At the PBEsol level, Ga₆N₅P in Cm (+4.5% [010] uniaxial strain, lateral dimensions fixed) shows a mean distance to the nearest neighbour of 1.996 Å, a shortest distance from P to its first shell of neighbours of 2.243 Å and a longest distance from P to its first shell of neighbours of 2.289 Å. According to PBE, ScAlN₂ in P3m1 (using the AlGaN₂ cell parameters) has a mean distance to the nearest neighbour of 1.886 Å and a mean distance from the Sc site to its 4 nearest neighbours of 1.995 Å. According to PBEsol, a two-dimensional (2D) nanosheet of PbSnNF (-2.4% in-plane biaxial strain) has a mean distance to the nearest neighbour of 2.253 Å, a height between the outermost atoms of 2.580 Å, a shortest distance from Pb to its first shell of neighbours of 2.358 Å and a longest distance from Pb to its first shell of neighbours of 2.434 Å. According to PBEsol, Mg₅ZnO₆ in C2/m (+3% [001]/[010] shear strain) has a mean distance to the nearest neighbour of 2.078 Å, a shortest distance from O to its first shell of neighbours of 2.070 Å and a longest distance from O to its first shell of neighbours of 2.177 Å.